BaSr3Pt4Te4 (C2/m); r²SCAN; density: 8.591 g/cm³; mean distance to the nearest neighbour: 2.916 Å; lattice constant a: 19.41 Å; lattice constant b: 4.624 Å; lattice constant c: 7.993 Å; β of the conventional cell: 114.3 °
V3Mo5N8 (P2/m), neutral N vacancy (site 2 of 4), 32-atom cell, from the pure elements; r²SCAN+SOC (remark: doubtful: it includes the strain energy of another functional's geometry); formation energy: 2.35 eV
Nb5W4 (I4/mmm); SevenNet-l3i5 (machine-learned potential); bulk modulus: 209 GPa
cesium hexachloroosmate(IV) (Fm-3m); GGA-PBEsol; bulk modulus: 12 GPa
1T-titanium(IV) telluride; HSEsol; density of states within about 0.4 eV of the Fermi level: 0.308 states/eV per atom
Y5Sc3Sb8 (R-3m), neutral Sc_{Y} (site 1 of 3), 32 atoms per supercell, pure elements as reference; HSE (remark: doubtful: it includes the strain energy of another functional's geometry); formation energy: 0.49 eV
(001)-oriented MoNi2 surface (I4/mmm), thickness t = 5.4 Å; r²SCAN+rVV10 (remark: doubtful: it includes the strain energy of another functional's geometry); surface energy: 2.68 J/m²
(110)-oriented wurtzite-derived Mg2SbN3 surface, thickness t = 10.2 Å; r²SCAN; surface energy: 1.76 J/m²
SrMgPt2Zn (I-4m2), Ca_{Sr}, sublattice concentration 1/5; PET-OMAD-S (machine-learned potential); substitution energy: 0.01 eV
WMo3S4Se4 (Pmm2), neutral Se_{Mo} (site 1 of 3), 24-atom host supercell; GFN1-xTB (tight binding) (remark: doubtful: it relaxed to a cell whose proportions differ from the given one's by over 8%); theoretical widest gap near the Fermi level: 0.291 eV; theoretical gap between filled and empty levels: 0.185 eV
KAuO2 (Cmcm), (100) surface, 6.5 Å film; HSE; surface energy: 0.21 J/m²
Mg2Sc2Ir4B (I4/mmm); SevenNet-0 (machine-learned potential); lowest optical phonon at the zone centre (negative if imaginary): 61.93 cm⁻¹